First-principles data

At the harmonic transition-state theory on RPBE//rev-vdW-DF2 level, the reaction HCHO* → HCO* + H* on Ru(0001) precovered with 1.9 (Cp) per nm² (1.59 nm² cell) (remark: may be too fast, as any rise to the separated fragments isn't counted; a reactant or product has no intact minimum) shows a log10 of the forward rate constant in s⁻¹ (200 °C) of 12.6, a log10 of the forward rate constant in s⁻¹ (300 °C) of 12.7 and a log10 of the forward rate constant in s⁻¹ (400 °C) of 12.7.
At the harmonic transition-state theory on r2SCAN+rVV10//rev-vdW-DF2 level, the reaction AlCl* + H* → Al* + HCl* on Rh(100) (remark: the same calculation in rev-vdW-DF2 missed its lab check on barriers; freeing the products takes more than this barrier; only an estimate, as no saddle converged; a reactant or product has no intact minimum) shows a log10 of the forward rate constant in s⁻¹ (200 °C, per site at unit coverages) of -8.9, a log10 of the forward rate constant in s⁻¹ (300 °C, per site at unit coverages) of -5.1 and a log10 of the forward rate constant in s⁻¹ (400 °C, per site at unit coverages) of -2.4.
At the harmonic transition-state theory on r2SCAN+rVV10//rev-vdW-DF2 level, the reaction CHCHC* → CHC* + CH* on Al/Cu-terminated θ-CuAl₂(101) (remark: the same calculation in rev-vdW-DF2 missed its lab check on barriers) shows a log10 of the forward rate constant in s⁻¹ (200 °C) of -2.2, a log10 of the forward rate constant in s⁻¹ (300 °C) of 0.5, a log10 of the forward rate constant in s⁻¹ (400 °C) of 2.4 and a log10 of the backward rate constant in s⁻¹ (300 °C, per site at unit coverages) of 7.2.
According to harmonic transition-state theory on rev-vdW-DF2, the Langmuir–Hinshelwood step Si₃H₈* + Cl* → SiH₃SiH₂SiH₂* + HCl* on Cl-precovered (8.7 Cl per nm²), Si-terminated NiSi₂(111) (1.15 nm² cell) (remark: this method missed its lab check on clean surfaces' barriers; the surface itself rearranges; the layer rearranges into a higher form than its reference, and a lower one may exist; the barrier may be too high, as the path starts above the reactants' lowest state; only an estimate, as no saddle converged) has a log10 of the forward rate constant in s⁻¹ (200 °C, per site at unit coverages) of -13.4, a log10 of the forward rate constant in s⁻¹ (300 °C, per site at unit coverages) of -9.0, a log10 of the forward rate constant in s⁻¹ (400 °C, per site at unit coverages) of -5.9 and a log10 of the backward rate constant in s⁻¹ (300 °C, per site at unit coverages) of -4.2.
According to harmonic transition-state theory on rev-vdW-DF2, the decomposition of surface-bound NH₃ to surface-bound NH₂ and H on Mo(321) with 14.4 coadsorbed NH per nm² (1.11 nm² cell) (remark: this method missed its lab check on clean surfaces' barriers; the search may have missed a lower arrangement of the layer) has a log10 of the forward rate constant in s⁻¹ (200 °C) of 8.8, a log10 of the forward rate constant in s⁻¹ (300 °C) of 9.4, a log10 of the forward rate constant in s⁻¹ (400 °C) of 9.8 and a log10 of the backward rate constant in s⁻¹ (300 °C, per site at unit coverages) of -2.7.
At the harmonic transition-state theory on r2SCAN+rVV10//rev-vdW-DF2 level, the Al–CH₃ scission step Al[MeC(NMe)2](CH₃)* → Al[MeC(NMe)2]* + CH₃* on RuAl(110) (Al/Ru-terminated) (Me-amd: N,N'-dimethylacetamidinate) (remark: the same calculation in rev-vdW-DF2 missed its lab check on barriers; the slab's lower magnetic state isn't used) shows a log10 of the forward rate constant in s⁻¹ (200 °C) of 12.0, a log10 of the forward rate constant in s⁻¹ (300 °C) of 12.2, a log10 of the forward rate constant in s⁻¹ (400 °C) of 12.3 and a log10 of the backward rate constant in s⁻¹ (300 °C, per site at unit coverages) of 11.0.
At the harmonic transition-state theory on r2SCAN+rVV10//rev-vdW-DF2 level, the loss of chlorine from Al(N(CH₃)₂)3Cl* to form Al(N(CH₃)₂)3* and Cl* on aluminum-terminated NiAl(100) (remark: the same calculation in rev-vdW-DF2 missed its lab check on barriers; DFT didn't follow the whole path) shows a log10 of the forward rate constant in s⁻¹ (200 °C) of 7.9, a log10 of the forward rate constant in s⁻¹ (300 °C) of 8.8, a log10 of the forward rate constant in s⁻¹ (400 °C) of 9.5 and a log10 of the backward rate constant in s⁻¹ (300 °C, per site at unit coverages) of 4.7.
According to harmonic transition-state theory on optB88-vdW//rev-vdW-DF2, the reaction Ti(CH3)2(NH3)Cp2* → Ti(CH3)(NH3)Cp2* + CH3* on N/Ti-terminated TiN(100) (remark: the same calculation in rev-vdW-DF2 missed its lab check on barriers) has a log10 of the forward rate constant in s⁻¹ (200 °C) of 7.5, a log10 of the forward rate constant in s⁻¹ (300 °C) of 8.6, a log10 of the forward rate constant in s⁻¹ (400 °C) of 9.3 and a log10 of the backward rate constant in s⁻¹ (300 °C, per site at unit coverages) of 6.2.
At the harmonic transition-state theory on RPBE//rev-vdW-DF2 level, the fragmentation of surface-bound MoP(PF₃) into surface-bound MoP and PF₃ on the (001) face of beta-Mo₂N terminated by molybdenum and nitrogen (remark: an earlier saddle may be higher; further bonds break past the saddle) shows a log10 of the forward rate constant in s⁻¹ (200 °C) of 6.5, a log10 of the forward rate constant in s⁻¹ (300 °C) of 7.6, a log10 of the forward rate constant in s⁻¹ (400 °C) of 8.4 and a log10 of the backward rate constant in s⁻¹ (300 °C, per site at unit coverages) of 9.1.
According to harmonic transition-state theory on rev-vdW-DF2, SiH₂F₂* dissociation to SiHF₂* + H* over Si-terminated HfSi(210) (lattice constants b < c < a) (remark: this method missed its lab check on barriers) has a log10 of the forward rate constant in s⁻¹ (200 °C) of 11.0, a log10 of the forward rate constant in s⁻¹ (300 °C) of 11.4, a log10 of the forward rate constant in s⁻¹ (400 °C) of 11.7, a log10 of the backward rate constant in s⁻¹ (300 °C, per site at unit coverages) of 13.0 and a log10 of the reaction probability per collision from the gas (300 °C) of 0.0.
According to harmonic transition-state theory on RPBE//rev-vdW-DF2, Co(tmeda)Cl₂* + SiH₃* → Co(tmeda)Cl* + SiH₃Cl* over Co/Si-terminated CoSi₂(110) (tmeda: tetramethylethylenediamine) (remark: only an estimate, as no saddle converged; further bonds break past the saddle) has a log10 of the forward rate constant in s⁻¹ (200 °C, per site at unit coverages) of 8.7, a log10 of the forward rate constant in s⁻¹ (300 °C, per site at unit coverages) of 9.5, a log10 of the forward rate constant in s⁻¹ (400 °C, per site at unit coverages) of 10.1 and a log10 of the backward rate constant in s⁻¹ (300 °C, per site at unit coverages) of 7.5.
At the harmonic transition-state theory on rev-vdW-DF2 level, CH₂CHCH* → CHCHCH* + H* on the Si-terminated Mo₅Si₃(110) surface (remark: this method missed its lab check on barriers) shows a log10 of the forward rate constant in s⁻¹ (200 °C) of 5.0, a log10 of the forward rate constant in s⁻¹ (300 °C) of 6.5, a log10 of the forward rate constant in s⁻¹ (400 °C) of 7.5 and a log10 of the backward rate constant in s⁻¹ (300 °C, per site at unit coverages) of 4.4.
At the harmonic transition-state theory on RPBE//rev-vdW-DF2 level, the reaction Ir(acac)(CO)2* + H* → Ir(CO)2* + Hacac* on Ir(100) (Hacac: acetylacetone (enol), acac: acetylacetonate) (remark: the saddle is only one stage's, and another may be higher; DFT didn't follow the whole path) shows a log10 of the forward rate constant in s⁻¹ (200 °C, per site at unit coverages) of 5.2, a log10 of the forward rate constant in s⁻¹ (300 °C, per site at unit coverages) of 6.7, a log10 of the forward rate constant in s⁻¹ (400 °C, per site at unit coverages) of 7.7 and a log10 of the backward rate constant in s⁻¹ (300 °C, per site at unit coverages) of 3.1.
According to harmonic transition-state theory on rev-vdW-DF2, the reaction C2* → 2 C* on Al/Co-terminated CoAl(110) precovered with 14.3 Al per nm² (0.91 nm² cell) (remark: this method missed its lab check on clean surfaces' barriers; an adsorbed state may be short-lived; the barrier may be too high, as the path starts above the reactants' lowest state; the surface itself rearranges) has a log10 of the forward rate constant in s⁻¹ (200 °C) of 2.9, a log10 of the forward rate constant in s⁻¹ (300 °C) of 4.6 and a log10 of the forward rate constant in s⁻¹ (400 °C) of 5.9.
According to harmonic transition-state theory on optB88-vdW//rev-vdW-DF2, the reaction HfHCpCl* → HfH(Cp)* + Cl* on Hf/N-terminated HfN(100) (remark: the same calculation in rev-vdW-DF2 missed its lab check on barriers) has a log10 of the forward rate constant in s⁻¹ (200 °C) of 3.8, a log10 of the forward rate constant in s⁻¹ (300 °C) of 5.3, a log10 of the forward rate constant in s⁻¹ (400 °C) of 6.4 and a log10 of the backward rate constant in s⁻¹ (300 °C, per site at unit coverages) of 8.8.
According to harmonic transition-state theory on r2SCAN+rVV10//rev-vdW-DF2, the reaction Zr(CH3)2Cp2* + H* → Zr(CH3)Cp2* + CH4* on Al-terminated D023-ZrAl3(110) (remark: the same calculation in rev-vdW-DF2 missed its lab check on barriers; the barrier may be far too high, as the path may not begin at the reactant's lowest pose) has a log10 of the forward rate constant in s⁻¹ (200 °C, per site at unit coverages) of 1.8, a log10 of the forward rate constant in s⁻¹ (300 °C, per site at unit coverages) of 3.7, a log10 of the forward rate constant in s⁻¹ (400 °C, per site at unit coverages) of 5.0 and a log10 of the backward rate constant in s⁻¹ (300 °C, per site at unit coverages) of -5.1.